Calculated properties

Mg1 O1, hydrogen in an interstitial position paired with a nitrogen substitutional on oxygen (H_i–N_O), charge +1, spin 1/2, about Cs symmetry, nucleus: Mg with 1 H at 1.94 Å, 5 O at 1.96 to 2.14 Å and 1 N at 2.29 Å, 2.29 Å from the atom with the most spin, mean of 2 alike / DD-PBE0 on HSE06 geometries / magnesium-25 quadrupole coupling constant eQV_zz/h: 3.25 MHz / site spin magnetisation (Voronoi-cell integration): 0.006 electrons